Simulation summary

WSO6, isolated sheet
functional: DFT-PBEsol
remark: doubtful
density of states within about 0.2 eV of the Fermi energy: 0.123 states/eV per atom